Within GGA-PBE, the Nb(110) surface (thickness t = 14.0 Å) is found to have a nearest-neighbor distance averaged over all atoms of 2.802 Å, a slab thickness between the outermost nuclei of 11.49 Å and a minimum distance between any two atoms of 2.778 Å. Within GGA-PBE, the CoFeSi<sub>4</sub>(11-20) surface (space group R-3m, #166) (thickness t = 7.5 Å) (remark: doubtful) is found to have a density of electronic states g(E) within roughly 0.2 eV on either side of the Fermi level of 0.635 states/eV per atom. A film, in (110) orientation, of GaLi<sub>2</sub>PTe (slab thickness of about 10 Å, surface indexed in the ordered cell) was studied in GGA-PBE, where its work function Φ equals 4.58 eV. the B<sub>8</sub>FeMn(110) surface (space group P2/m, #10) (thickness t = 7.5 Å) was studied in r²SCAN (remark: doubtful), where its work function Φ equals 4.88 eV.